DFT results

r2SCAN+rVV10 shifted to the HSE06 gap gives C10H12O3 (space group P-1, triclinic) a refractive index at 589 nm at 38° to the c axis of 1.51, a principal refractive index at 589 nm (44° from b) of 1.81 and a refractive index n at 50° from [100] (λ = 589 nm) of 1.84.
r2SCAN gives Hf2Rh2SbAs (space group Pm, monoclinic) an atomic volume of 19.5 A^3/atom.
r2SCAN gives KNa2InF6 (space group R3, rhombohedral) an average partial charge on potassium by Bader partitioning of 0.90 e, an average partial charge on sodium by Bader partitioning of 0.91 e, an average partial charge on indium by Bader partitioning of 2.17 e and an average partial charge on fluorine by Bader partitioning of -0.81 e.
r2SCAN+rVV10 predicts that CsNaMgI4 (space group P21/m) has a shortest Mg–I distance of 2.69 Å, a shortest Na–I distance of 3.09 Å and a shortest Cs–I distance of 3.72 Å.
r2SCAN gives Cs2CuF5 (space group P4/mmm, tetragonal) a formation energy of -2.44 eV atom⁻¹.
HSE06 predicts that Na4LiNi5O10 (space group C2/m, monoclinic) has a computed band gap of 2.06 eV.
r2SCAN+rVV10 gives C7H8N2O4 (space group P-1, triclinic) an electron DOS mass mde of 2.7 m0, a CB effective density of states at 300 K of 1.1e+20 cm^-3, a spacing of the two lowest CBs of 0.41 eV, a hole effective mass mh* of 4.6 m0, a valence-band density-of-states effective mass of 5.3 m0 and a 300 K effective density of valence-band states NV of 3e+20 cm^-3.
r2SCAN+U+rVV10 gives Bi2FeO(SeO3)2Cl3 (space group P21/m, monoclinic) an elastic stiffness C11 of 67.9 GPa, an elastic stiffness C12 of 25.3 GPa, an elastic stiffness C13 of 35.5 GPa, an elastic stiffness C22 of 149 GPa, an elastic stiffness C23 of 33.6 GPa and an elastic stiffness C33 of 59.0 GPa.
r2SCAN predicts that Co2GeS4 (space group Fd-3m) has a R(450 nm) of 31 %, a R(550 nm) of 36 %, a R(633 nm) of 41 % and a R(650 nm) of 40 %.
r2SCAN+rVV10 gives PbIn2NpCl8 (space group P2/m, monoclinic) a shortest Np–Cl distance of 2.56 Å, a shortest Pb–Cl distance of 2.85 Å and a shortest In–Cl distance of 2.91 Å.
r2SCAN+rVV10 gives RhSnTe4 (space group C2/m, monoclinic) a resistivity × MFP, worst axis of 54.0 ×10⁻¹⁶ Ω m².
r2SCAN gives Ca2Co(CN)2 (space group Ibam, orthorhombic) a volume magnetization μ0M of 0.038 T and a spin polarization of the density of states at the Fermi level of -14 %.
r2SCAN+rVV10 gives Ru2Te3Se (space group Pm, monoclinic) an average QTAIM atomic volume of Ru of 16.1 Å³, an average QTAIM atomic volume of Te of 27.7 Å³ and an average QTAIM atomic volume of Se of 23.2 Å³.
r2SCAN+U predicts that Ac3Ni2MnO9 (space group P-3m1, trigonal) has a shortest Mn–O distance of 1.91 Å, a shortest Ni–O distance of 1.97 Å and a shortest Ac–O distance of 2.74 Å.
r2SCAN+U+rVV10 shifted to the HSE06 gap gives Fr4MnSb2Cl12 (space group R-3m, rhombohedral) a refractive index for 589 nm light polarised normal to the c axis of 1.98 and a nc(589 nm) of 1.97.
r2SCAN predicts that Nb10Ge7 (space group P-31m, trigonal) has a ħω_p of 2.72 eV, an rms electron group velocity at EF of 2.88 ×10⁵ m/s, a ρλ of 21.1 ×10⁻¹⁶ Ω m², a lowest Drude plasma frequency of 2.63 eV, a largest principal value of ωp of 2.77 eV and a ρλ product along the best axis of 20.1 ×10⁻¹⁶ Ω m².
r2SCAN predicts that TiNb3V8 (space group P3m1, trigonal) has an atomic volume of 14.9 A^3/atom.
r2SCAN gives the 193Ir Mössbauer resonance in Ca3Ir4Ge13 (space group Pm-3n, cubic) an Ir isomer shift relative to Ir metal of -0.12 mm/s.
r2SCAN+rVV10 gives CsDyCdTe3 (space group Cmcm) an energy separation ΔE to the next valence band of 0.05 eV.
r2SCAN+U+rVV10 gives Rb3TiCl4F2 (space group I4/mmm) an average partial charge on rubidium by Bader partitioning of 0.88 e, an average partial charge on titanium by Bader partitioning of 2.05 e, an average partial charge on chlorine by Bader partitioning of -0.79 e and an average partial charge on fluorine by Bader partitioning of -0.77 e.
r2SCAN predicts that Y2CoCu (space group P21/m) has a principal component of the electric field gradient at the cobalt site of 3.41 ×10²¹ V/m², a η of the EFG at Co of 0.78, a Co quadrupolar coupling constant CQ (absolute value) of 34.6 MHz, a highest-frequency Co NQR line of 6.94 MHz, a principal component of the electric field gradient at the copper site of 2.85 ×10²¹ V/m² and a η of the EFG at Cu of 0.01.
r2SCAN+rVV10 gives Rb4UPu3Te8 (space group R-3m, rhombohedral) a formation energy of -1.41 eV atom⁻¹.
r2SCAN+rVV10 gives FrAuUSe3 (space group Cmcm, orthorhombic) a barycentre of the filled part of the Se 4p band referenced to the Fermi energy of -3.03 eV.
r2SCAN predicts that TiNb11 (space group Cmmm) (remark: metallic, and in good metals electrons carry most of the heat) has a ratio of bulk to shear moduli (K/G) of 7.09, a longitudinal sound velocity of 4.92 km/s, a speed of sound (transverse waves) of 1.70 km/s, a mean acoustic wave velocity of 1.93 km/s, a Debye temperature of 219 K and a minimum lattice thermal conductivity of 0.68 W/mK.
r2SCAN+rVV10 gives RbCaInBr6 (space group P-31c, trigonal) a shortest In–Br distance of 2.69 Å, a shortest Ca–Br distance of 2.88 Å and a shortest Rb–Br distance of 3.36 Å.
r2SCAN predicts that Sr3Mg2In7 (space group R-3m) has a modulus of rigidity of 22.1 GPa, a modulus of elasticity in tension of 56.1 GPa, a Poisson's coefficient ν of 0.27, a D_calc of 5.53 g/cc, a bulk modulus (K) of 40.6 GPa and an elastic anisotropy (universal index) of 0.03.
r2SCAN predicts that La2MnNi2 (space group Immm, orthorhombic) has a magnetic moment of 0.00 μB/atom.
r2SCAN+rVV10 predicts that CoHfTe2 (space group Cmce, orthorhombic) has a D(EF) of 0.22 per eV per atom.
r2SCAN gives Y2Pt3Si2 (space group Pbam, orthorhombic) a resistivity × MFP, worst axis of 49.1 ×10⁻¹⁶ Ω m².
r2SCAN gives Ta2Nb5Au (space group I4/mmm, tetragonal) an elastic stiffness C11 of 273 GPa, an elastic stiffness C12 of 150 GPa, an elastic stiffness C13 of 151 GPa, an elastic stiffness C33 of 278 GPa, an elastic stiffness C44 of 66.0 GPa and an elastic stiffness C66 of 65.9 GPa.
r2SCAN predicts that VWAl (space group Cmcm, orthorhombic) has a shortest V–Al distance of 2.64 Å and a shortest V–W distance of 2.65 Å.
r2SCAN+rVV10 predicts that SnTe2 (space group Pbca, orthorhombic) has an elastic stiffness C44 of 2.7 GPa, an elastic stiffness C55 of 2.9 GPa and an elastic stiffness C66 of 2.9 GPa.